crystal, space group, case, method, remark, result
a-In-Zn-O (cation ratio In:Zn = 5:1), -, "O atom (neighbours In at 2.14 Å (which has 6 O), In at 2.20 Å (5 O), In at 2.21 Å (6 O), In at 2.23 Å (6 O); 3.87 Å from the defect) at interstitial H (charge -1; as H on metal; nearest metals In at 1.9 Å, In at 2.0 Å, In at 2.7 Å, In at 2.9 Å and In at 3.4 Å)", r²SCAN ΔSCF, "not checked against measurements; a learned potential made the glass; usually not the lowest form at this charge; includes a lasting rearrangement of the glass; without the cell's charged background, about 0.2 eV higher per unit of positive charge", O 1s binding energy relative to the average for oxygen in the defect-free film -0.06 eV
"SiO₂ (amorphous, 4.1 surface OH per nm²)", -, "O atom (in a molecule with no bond to the surface; bonded to H and C; donating an H bond to O) of intact adsorbed tBuCOOH, θ = 0.69 nm⁻²", HSE06 ΔSCF on r²SCAN+rVV10 geometries, "not checked against measurements; one small patch, and a learned potential made the glass; the surface is metastable, as it has a lower form", core-level O 1s binding-energy shift (relative to O bonded to H and C in gaseous tBuCOOH) -0.36 eV
amorphous Al2O3 on amorphous In3GaZn2O8, -, O atom (bonded to 3 Al at 1.77 to 1.97 Å; 2.8 Å from the defect's centre; 2.6 Å into the amorphous Al2O3 from the interface) at an O vacancy (charge 0; 4.2 Å into the amorphous Al2O3 from the interface) in a stack, r²SCAN ΔSCF on HSE06 geometries, atoms' shifts narrowly missed their lab check; one small model of the interface; includes this model's interface dipole, ΔE_B(O 1s) referenced to the average line position inside the a-In₃GaZn₂O₈ layer without the defect 1.02 eV
cassiterite (O₂Sn), -, "V_O defect, charge 0, atom: O with 3 Sn at 2.07 to 2.08 Å, 2.9 Å from the defect", PBEsol ΔSCF on r²SCAN geometries, such values missed their lab check, O 1s core-level shift relative to the perfect crystal 0.01 eV
bixbyite O₃Y₂, -, "N_O defect, charge -1, atom: O with 4 Y at 2.22 to 2.36 Å, 3.0 Å from the defect", PBEsol ΔSCF on r²SCAN geometries, such values missed their lab check, O 1s core-level shift relative to the perfect crystal -0.37 eV
"InGaZnO₄ (amorphous, 6.9 surface OH per nm²)", -, "O atom (in C6H15O3Si; bonded to C and Si) of the adsorbed product of the step O-H* + Si(OEt)4 → O-Si(OEt)3* + EtOH, θ = 0.86 nm⁻²", HSE06 ΔSCF on r²SCAN+rVV10 geometries, "not checked against measurements; one small patch, and a learned potential made the glass; the surface is metastable, as it has a lower form; the product may have lower forms", ΔBE(O 1s) vs. O bonded to C and Si in TEOS(g) -0.70 eV
a-In-Zn-O (cation ratio In:Zn = 2:1), -, "O atom (neighbours Zn at 1.99 Å (which has 4 O), In at 2.10 Å (5 O), In at 2.15 Å (5 O)), sample 1, generated by quenching, no defect introduced", r²SCAN ΔSCF, not checked against measurements; a learned potential made the glass, O 1s binding energy relative to the average for oxygen in the defect-free film -0.04 eV
non-crystalline In–Ga–Zn oxide with [In]:[Ga]:[Zn] = 1:3:6, -, "O atom (neighbours Ga at 1.85 Å (which has 4 O), Zn at 1.93 Å (4 O), Zn at 1.99 Å (4 O), Zn at 2.13 Å (4 O)), sample 4, generated by quenching, no defect introduced", HSE06 ΔSCF on r²SCAN geometries, not checked against measurements; a learned potential made the glass, O 1s binding energy relative to the average for oxygen in the defect-free film 0.25 eV
orthorhombic-phase (100) Hf₀.₅Zr₀.₅O₂ on top of a-SiO₂, -, O atom (bonded to 2 Si at 1.62 Å with an angle of 160°; 4.9 Å from the defect's centre; 5.3 Å into the amorphous SiO2 from the interface) at an O vacancy (charge 0; 3.3 Å into the amorphous SiO2 from the interface) in a stack, HSE06 ΔSCF, atoms' shifts narrowly missed their lab check; one small model of the interface; the alloy is an ordered stand-in, O 1s BE shift vs. the same atom without the defect -0.02 eV
a-In-Ga-O (cation ratio In:Ga = 1:2), -, "O atom (neighbours Ga at 1.85 Å (which has 4 O), Ga at 1.87 Å (4 O), Ga at 1.91 Å (4 O); 2.35 Å from the defect) at an O vacancy (charge +2; the missing O was bonded to 4 Ga; nearest metals Ga at 2.1 Å, Ga at 2.1 Å, Ga at 2.1 Å, Ga at 2.2 Å and Ga at 3.3 Å)", r²SCAN ΔSCF, "not checked against measurements; a learned potential made the glass; without the cell's charged background, about 0.2 eV higher per unit of positive charge", O 1s binding energy relative to the average for oxygen in the defect-free film 1.10 eV
bare Mo(110), -, "O atom (bonded to H and S) of intact adsorbed MeSO3H, coverage 0.89 per nm²", r²SCAN ΔSCF on r²SCAN+rVV10 geometries, "not checked against measurements; at best metastable, as a reacted form is lower", "core-level O 1s binding-energy shift (relative to O bonded to H and S in gaseous MeSO3H, after adding the adsorbate-free surface's work function) -1.79 eV; initial-state part of the O 1s shift (relative to O bonded to H and S in gaseous MeSO3H, after adding the adsorbate-free surface's work function) 1.43 eV; final-state (screening) part of the O 1s shift (relative to O bonded to H and S in gaseous MeSO3H, after adding the adsorbate-free surface's work function) -3.22 eV"
clean (110) surface of RuAl, -, "O atom (in O3Ru; bonded to Ru, and to Al and Ru of the surface) of reacted RuO4 (split into O2Ru (on Al and Ru) and 2 × O (on Al and Ru)), θ = 1.00 nm⁻²", r²SCAN ΔSCF on r²SCAN+rVV10 geometries, not checked against measurements; other products may be lower, "ΔE_B(O 1s) relative to Ru-bonded O in RuO₄ gas with the surface's pre-adsorption work function added -4.64 eV; O 1s binding-energy shift excluding final-state relaxation, relative to O bound to Ru in gaseous RuO₄ and aligned to the vacuum level by adding the adsorbate-free work function -1.74 eV; core-hole screening part of the O 1s CLS relative to O bonded to Ru in an isolated RuO₄ molecule, with the pre-adsorption surface work function added to the binding energy -2.90 eV"
wurtzite ZnO, P63mc, "vacancy of O, charge +2, atom: O with 4 Zn at 1.90 to 2.01 Å, 3.2 Å from the defect", HSE06 ΔSCF on r²SCAN geometries, such values missed their lab check, O 1s core-level shift relative to the perfect crystal 1.04 eV
Al-doped HfO₂/SiO₂/Si(001), -, O atom (bonded to 2 Si at 1.63 to 1.64 Å with an angle of 146°; at the Si/SiO2 interface at the channel's upper face) in a stack, HSE06 ΔSCF, atoms' shifts narrowly missed their lab check; one small model of the interface, ΔBE(O 1s) vs. the interior mean of the a-SiO₂ on the channel's top surface -1.12 eV
TaN(001)/m-HfO₂(001)/TaN(001) MIM structure, -, O atom (bonded to 3 Hf at 2.11 to 2.53 Å and 1 Ta at 2.23 Å; 2.2 Å into the monoclinic HfO2(001) from the electrode's outer plane) in a stack, r²SCAN ΔSCF, "atoms' shifts narrowly missed their lab check; one small model of the interface; the stack has a lower, rebuilt form; the shift's zero is unsure by a few tenths of an eV", "O 1s BE shift (reference: mean peak position in monoclinic HfO₂(001), 3–5.5 Å from the metal) 0.30 eV"
a-In-Ga-O (cation ratio In:Ga = 3:1), -, "O atom (neighbours In at 2.04 Å (which has 6 O), In at 2.06 Å (5 O), In at 2.07 Å (3 O); 3.63 Å from the defect) at an O vacancy (charge 0; the missing O was bonded to 4 In; nearest metals In at 1.8 Å, In at 2.2 Å, In at 2.3 Å, In at 2.4 Å and Ga at 3.6 Å)", r²SCAN ΔSCF, not checked against measurements; a learned potential made the glass, O 1s binding energy relative to the average for oxygen in the defect-free film -0.54 eV
amorphous HfO₂ sandwiched between TiN(001) electrodes with 5.2 additional O atoms/nm², -, O atom (bonded to 1 B at 1.38 Å and 2 Hf at 2.15 to 2.26 Å; bonded to the added B; 3.5 Å into the amorphous HfO2 from the electrode's outer plane) at interstitial B (2.4 Å into the amorphous HfO2 from the electrode's outer plane) in a stack, LAK ΔSCF on r²SCAN geometries, "atoms' shifts narrowly missed their lab check; one small model of the interface; the stack has a lower, rebuilt form; includes a wider rearrangement of the stack", O 1s BE shift vs. the same atom without the defect 1.47 eV
nitrided SiO2 on Si(001), -, O atom (bonded to 2 Si at 1.62 to 1.63 Å with an angle of 129°; 3.4 Å from the defect's centre; 2.0 Å into the amorphous SiO2 from the interface) at a Si dangling bond (backed by three Si) with added F (charge 0; 0.6 Å into the Si from the interface) in a stack, HSE06 ΔSCF, atoms' shifts narrowly missed their lab check; one small model of the interface, ΔE_B(O 1s) referenced to the average line position inside the a-SiO₂ layer without the defect -0.27 eV
orthorhombic-phase (100) HfO₂ on top of a-SiO₂, -, added O atom (bonded to 2 Si at 1.60 to 1.66 Å with an angle of 130°; 4.1 Å into the amorphous SiO2 from the interface) at interstitial O (charge -2; 4.1 Å into the amorphous SiO2 from the interface) in a stack, r²SCAN ΔSCF on HSE06 geometries, atoms' shifts narrowly missed their lab check; one small model of the interface; atoms move off their sites; includes this model's interface dipole; not converged with the cell's size, core-level O 1s binding-energy shift (relative to the mean line inside the orthorhombic HfO2 without the defect) 0.14 eV
MgO, -, "B_Mg–Hᵢ, charge +2, atom: O with 1 H at 0.98 Å and 5 Mg at 2.14 to 2.19 Å, 1.0 Å from the defect", PBEsol ΔSCF on r²SCAN geometries, such values missed their lab check, O 1s core-level shift relative to the perfect crystal 2.98 eV
monoclinic HfO₂, P2₁/c, "Rhᵢ defect, charge +1, atom: O with 1 Rh at 2.04 Å and 3 Hf at 2.10 to 2.21 Å, 2.0 Å from the defect", HSE06 ΔSCF on r²SCAN geometries, such values missed their lab check, O 1s core-level shift relative to the same site in the perfect crystal 0.80 eV; O 1s core-level binding energy shift relative to the average over O sites in the perfect crystal 0.54 eV
amorphous In-Zn oxide (In:Zn = 1:3), -, "O atom (neighbours Zn at 1.99 Å (which has 4 O), Zn at 1.99 Å (4 O), Zn at 2.08 Å (4 O), In at 2.08 Å (4 O); 2.57 Å from the defect) at interstitial H (charge -1; as H on metal; nearest metals Zn at 1.7 Å, Zn at 1.7 Å, Zn at 2.6 Å, In at 3.0 Å and Zn at 3.1 Å)", LAK ΔSCF on r²SCAN geometries, "not checked against measurements; a learned potential made the glass; usually not the lowest form at this charge; includes a lasting rearrangement of the glass; without the cell's charged background, about 0.2 eV higher per unit of positive charge", O 1s binding energy relative to the average for oxygen in the defect-free film 0.13 eV
orthorhombic Hf0.5Zr0.5O2 between W(001) electrodes with 6.0 more O per nm², -, added O atom (bonded to 6 W at 1.96 to 2.52 Å; 3.0 Å into the electrode from the electrode's outer plane that the polarization points towards) at interstitial O (3.0 Å into the electrode from the electrode's outer plane that the polarization points towards) in a stack, LAK ΔSCF on r²SCAN geometries, "atoms' shifts narrowly missed their lab check; one small model of the interface; the stack has a lower, rebuilt form; the shift's zero is unsure by a few tenths of an eV; includes this model's interface dipole", core-level O 1s binding-energy shift (relative to the mean line 3 to 5.5 Å from the metal in the orthorhombic Hf0.5Zr0.5O2 without the defect) 1.55 eV
a-In-Ga-O (cation ratio In:Ga = 1:1), -, "O atom (of a hydroxyl; neighbours Ga at 1.90 Å (which has 4 O), Ga at 1.90 Å (4 O); H at 1.002 Å; 1.0 Å from the defect) at an O vacancy holding two H (charge +2; as one H on metal and a hydroxyl; the missing O was bonded to 1 In and 2 Ga; nearest metals In at 2.0 Å, Ga at 2.2 Å, Ga at 2.2 Å, Ga at 3.2 Å and In at 3.3 Å)", r²SCAN ΔSCF, "a learned potential made the glass; the structure isn't a minimum in HSE06; without the cell's charged background, about 0.2 eV higher per unit of positive charge", O 1s binding energy relative to the average for oxygen in the defect-free film 1.66 eV
4H-SiC with a nitrided SiO₂ dielectric on its polar faces, -, O atom (bonded to 2 Si at 1.64 to 1.67 Å with an angle of 122°; 4.5 Å from the defect's centre; 0.9 Å into the amorphous SiO2 from the interface at the Si face (0001) of 4H-SiC) at an O vacancy (charge 0; 3.0 Å into the amorphous SiO2 from the interface at the Si face (0001) of 4H-SiC) in a stack, HSE06 ΔSCF, atoms' shifts narrowly missed their lab check; one small model of the interface, O 1s BE shift vs. the same atom without the defect -0.02 eV
amorphous In-Ga-Zn oxide (In:Ga:Zn = 1:1:2), -, O atom (of those within 4 Å) whose 1s level changes most at interstitial H (charge -1), r²SCAN ΔSCF, "not checked against measurements; a learned potential made the glass; without the cell's charged background, about 0.2 eV higher per unit of positive charge; some sites include a lasting rearrangement of the glass; most sites probably have a lower form", "O 1s core-level shift (CLS) averaged over 21 sites and referenced to the mean O binding energy in the defect-free film -0.18 eV; ΔBE(O 1s) relative to the O mean in the defect-free film (min of 21 sites) -0.80 eV; XPS binding-energy shift of O 1s from the oxygen average in the defect-free film (highest value among 21 sites) 0.45 eV; O 1s XPS binding energy shift from the oxygen average of the defect-free film, mean of the 5 sites coordinated to 2 In and 2 Zn -0.27 eV; O 1s ⟨ΔE_b⟩ over the 4 sites with bonds to 1 In, 1 Ga and 2 Zn (zero at the mean O binding energy of the film without defects) 0.13 eV"
amorphous-phase Ga₂O₃, -, "O atom (of a hydroxyl; neighbours Ga at 1.88 Å (which has 5 O), Ga at 2.08 Å (6 O); H at 0.968 Å; 0.97 Å from the defect) at interstitial H (charge -1; as a hydroxyl; nearest metals Ga at 2.4 Å, Ga at 2.4 Å, Ga at 2.8 Å, Ga at 3.2 Å and Ga at 3.4 Å)", LAK ΔSCF on r²SCAN geometries, "a learned potential made the glass; metals trap two of the electrons, and in HSE06 such forms are almost never as stable as charge +1; includes a lasting rearrangement of the glass; without the cell's charged background, about 0.2 eV higher per unit of positive charge", O 1s binding energy relative to the average for oxygen in the defect-free film 1.00 eV
a-In-Zn-O (cation ratio In:Zn = 1:2), -, "O atom (of a hydroxyl; neighbours Zn at 1.98 Å (which has 4 O), Zn at 2.12 Å (4 O), In at 2.57 Å (6 O); H at 0.973 Å; 0.97 Å from the defect) at interstitial H (charge -1; as a hydroxyl; nearest metals Zn at 2.5 Å, Zn at 2.5 Å, Zn at 2.7 Å, In at 2.9 Å and Zn at 3.1 Å)", LAK ΔSCF on r²SCAN geometries, "a learned potential made the glass; it may ionize in a larger cell; metals trap two of the electrons, and in HSE06 such forms are almost never as stable as charge +1; includes a lasting rearrangement of the glass; without the cell's charged background, about 0.2 eV higher per unit of positive charge", O 1s binding energy relative to the average for oxygen in the defect-free film 1.87 eV
non-crystalline In–Ga–Zn oxide with [In]:[Ga]:[Zn] = 1:3:2, -, "O atom (neighbours Ga at 1.83 Å (which has 3 O), Ga at 1.94 Å (4 O), Zn at 2.07 Å (4 O); 1.97 Å from the defect) at an O vacancy holding one H (charge +1; as H on metal; the missing O was bonded to 3 Ga; nearest metals Ga at 1.7 Å, Ga at 1.9 Å, Ga at 2.0 Å, Zn at 3.5 Å and Zn at 3.5 Å)", LAK ΔSCF on r²SCAN geometries, "not checked against measurements; a learned potential made the glass; without the cell's charged background, about 0.2 eV higher per unit of positive charge", O 1s binding energy relative to the average for oxygen in the defect-free film 0.20 eV
monoclinic O₂Zr, P2₁/c, "Cl_O defect, charge +1, on the O site with 3 Zr at 2.05 to 2.16 Å, atom: O with 4 Zr at 2.05 to 2.29 Å, 4.4 Å from the defect", PBEsol ΔSCF on r²SCAN geometries, such values missed their lab check, O 1s core-level shift relative to the same site in the perfect crystal 0.54 eV; O 1s core-level binding energy shift relative to the average over O sites in the perfect crystal 0.76 eV
non-crystalline In–Ga–Zn oxide with [In]:[Ga]:[Zn] = 4:2:3, -, O atom (of those within 4 Å) whose 1s level changes most at an O vacancy holding two H (charge 0), HSE06 ΔSCF on r²SCAN geometries, not checked against measurements; a learned potential made the glass, O 1s core-level shift (CLS) averaged over 5 sites and referenced to the mean O binding energy in the defect-free film -0.45 eV; ΔBE(O 1s) relative to the O mean in the defect-free film (min of 5 sites) -0.74 eV; XPS binding-energy shift of O 1s from the oxygen average in the defect-free film (highest value among 5 sites) 0.04 eV; dispersion (1 s.d.) of oxygen 1s core-level shifts among 5 sites 0.35 eV
a-Al₂O₃/ZnO(112̄0), -, O atom (bonded to 1 Al at 1.81 Å and 3 Zn at 2.01 to 2.11 Å; 0.5 Å into the ZnO from the interface) in a stack, HSE06 ΔSCF, atoms' shifts narrowly missed their lab check; one small model of the interface, O 1s chemical shift from the average binding energy in the bulk-like region of the ZnO 0.61 eV